DFT results

Compound; System; Method; Remark; Result
anion dissociation (Nb(SiH3)Cl4⁻ → Nb(SiH3)Cl3⁻ + Cl, gas phase); -; ωB97M-V//ωB97X-D3(BJ); not checked against measurements; dissociation energy at 0 K 3.52 eV
dissociative ionization of gaseous SeO2(OH) to SeO2⁺ + OH + 2e⁻ by electron impact; -; PBE0-D3(BJ)//ωB97X-D3(BJ); not checked against measurements; thermochemical threshold energy at 0 K 12.70 eV
Σ5 (310)[001] symmetric tilt grain boundary in L1_2-type Al3Sc doped with interstitial carbon; 1.89 solute atoms per nm²; LAK + Landauer transport; "the same calculation in r2SCAN missed its lab check on pure metals' clean boundaries; may not be converged"; "specific resistance added to the clean boundary's 0.56 fΩ m²; specific resistance 2.37 fΩ m²; mean electron reflection probability 57.7 %; Landauer conductance per area 0.2439 ×10¹⁵ S/m²"
reaction TaCp(CO)4(g) + 2 SiH3CH3(g) → TaSi2(s) + 7/3 CH3CCH(g) + 4 CO(g) + 23/6 H2(g); -; optB88-vdW//rev-vdW-DF2; this method missed its lab check, putting depositions too far uphill; "electronic reaction energy 7.28 eV; reaction free energy with each gas at 1 bar (200 °C) 2.01 eV; reaction free energy with each gas at 1 bar (300 °C) 1.03 eV; reaction free energy with each gas at 1 bar (400 °C) 0.06 eV"
F segregated to the coincidence interface between Mo(110) and N-terminated wurtzite AlN(000-1); substituting on the most compressed Mo site, one solute atom per 0.84 nm², matched at 6:5 surface cells, rotated by 19.5°, AlN strained by 1.4% and -0.6%; r²SCAN; "not checked against measurements; an idealized interface, with no sites tried inside the AlN; the solute relaxes over 1 Å off that site"; segregation energy from a substitutional site in bulk Mo (negative if bound) -3.01 eV
wurtzite GaN; gallium-site zinc, charge 0, spin 1/2, about Cs symmetry, nucleus: Ga with 4 N at 1.92 to 1.96 Å, 3.28 Å from the atom with the most spin; DD-PBE0 on HSE06 geometries; the isotropic part lacks core polarization; "isotropic ⁶⁹Ga hyperfine coupling a -18.7 MHz; axial ⁶⁹Ga hyperfine coupling b (A∥ = a + 2b) 1.52 MHz"
amorphous Ta2O5 with 4.7 OH per nm²; "reaction O-H* + MoO2Cl2 → O-MoO2Cl* + HCl at a full inhibitor layer of (dimethylamino)trimethylsilane (bound by SiMe3(NMe2) + H* → SiC3H9* + C2H7N; 3.9 per nm²), less one molecule per cell,, 1.27 nm² cell, gas at 10 Pa"; transition-state theory on r2SCAN+rVV10; "not checked against measurements; one patch of a glass that a learned potential made; the slab has a lower form; with estimated vibrations"; "log10 of the net rate per site in s⁻¹, ignoring competing reactions (250 °C) -0.4; log10 of the net rate per site in s⁻¹, ignoring competing reactions (400 °C) -0.4; log10 of the net rate per site in s⁻¹, ignoring competing reactions (550 °C) -0.4"
hydroxylated m-HfO2(-111) surface (OH coverage: 2.3 nm⁻² terminal, 2.3 nm⁻² bridging); band of the Si-O stretch of O bonded to Hf and Si (one mode per cell) at the reacting site after the step O-H* + SiMe2(NMe2)2 → O-SiMe2(NMe2)* + HNMe2, 1.3 nm² cell; PBEsol; "not checked against measurements; the product may have lower forms"; infrared intensity (per cell, field normal to the surface) 130 km/mol
Al(CH3CH(CH2)CH3)2Br/γ-TiAl(110) (Al-terminated); -; detailed balance with unit sticking on r2SCAN+rVV10//rev-vdW-DF2; "the same calculation in rev-vdW-DF2 missed its lab check on binding energies; some starts fell apart, so it may be short-lived; the slab's lower magnetic state isn't used"; "log10 of the desorption rate constant in s⁻¹ (200 °C) 1.7; log10 of the desorption rate constant in s⁻¹ (300 °C) 4.7; log10 of the desorption rate constant in s⁻¹ (400 °C) 6.8"
gaseous SnMe3(NC4H8); name: trimethyl(pyrrolidino)tin; PBE0-D3(BJ)//ωB97X-D3(BJ); "not checked against measurements; the ion is at best metastable"; "adiabatic electron affinity -0.42 eV; anion vertical detachment energy 0.97 eV"
wurtzite AlN; aluminum-site nickel, net spin 2 μB at charge +1 and 3 μB at charge 0; DD-r2SCAN; -; "mass-weighted displacement ΔQ between the charge states (+1/0) 1.02 amu^½ Å; largest displacement of an atom between the charge states (+1/0) 0.09 Å"
rhombohedral GeTe; germanium-site sodium; DD-RSH-CAM; -; "distance from the Na atom to its nearest neighbour, Te (charge -1) 3.05 Å; displacement of the Na atom from the lattice site (charge -1) 0.16 Å"